First-principles data

the reaction Ir(CH2CHCH2)(CO)3* → Ir(CH2CHCH2)(CO)2* + CO* on Ir(111) by RPBE//rev-vdW-DF2 (remark: a bond is so stretched that an adsorbate may be little more than its pieces; a ligand is bound by another atom than usual; it probably has a faster way to split) -> activation energy (Ea) relative to the adsorbed reactant state 0.00 eV
the reaction C2H4* → 2 CH2* on Mo(111) by rev-vdW-DF2 (remark: this method missed its lab check) -> activation energy (Ea) relative to the adsorbed reactant state 0.97 eV, transition-state energy relative to the gas-phase reactant -0.59 eV
the reaction chain-C6* → CCCCC* + C* on Si-terminated PtSi(011) (axes b < a < c), chain-C6: a chain of bare carbon atoms by r2SCAN+rVV10//rev-vdW-DF2 (remark: the same calculation in rev-vdW-DF2 missed its lab check) -> activation energy (Ea) relative to the adsorbed reactant state 2.64 eV
H loss from adsorbed C2H5 to give C2H4* and H* on the Co/Si termination of CoSi(100) in the presence of preadsorbed Si (15.4 atoms nm⁻²), 1.17 nm² cell by optB88-vdW//rev-vdW-DF2 (remark: the same calculation in rev-vdW-DF2 missed its lab check on clean surfaces' barriers; the surface itself rearranges; the layer rearranges into a higher form than its reference, and a lower one may exist) -> activation energy (Ea) relative to the adsorbed reactant state 1.69 eV, reverse barrier referenced to the products adsorbed separately 1.88 eV, coverage-induced shift of the transition-state energy from its clean-surface value, both relative to the gas phase 0.45 eV
CCOH* → CCO* + H* on Ru(10-11) by r2SCAN+rVV10//rev-vdW-DF2 (remark: the same calculation in rev-vdW-DF2 missed its lab check) -> activation energy (Ea) relative to the adsorbed reactant state 1.10 eV
reaction MoH2Cp2* → MoHCp2* + H* on Mo/N-terminated β-Mo2N(001) by r2SCAN+rVV10//rev-vdW-DF2 (remark: the same calculation in rev-vdW-DF2 missed its lab check; it probably has a faster way to split) -> activation energy (Ea) relative to the adsorbed reactant state 0.45 eV, transition-state energy relative to the gas-phase reactant -3.80 eV
the reaction SiHCH3* → SiCH3* + H* on Si-terminated NbSi2(10-12) by r2SCAN+rVV10//rev-vdW-DF2 (remark: the same calculation in rev-vdW-DF2 missed its lab check) -> activation energy (Ea) relative to the adsorbed reactant state 0.03 eV
dissociation of SiIN(C(CH3)(NCH3))(CH3)* into Me-amd* and SiI* on Si-terminated CoSi2(111), Me-amd: N,N'-dimethylacetamidinate by r2SCAN+rVV10//rev-vdW-DF2 (remark: the same calculation in rev-vdW-DF2 missed its lab check) -> activation energy (Ea) relative to the adsorbed reactant state 1.12 eV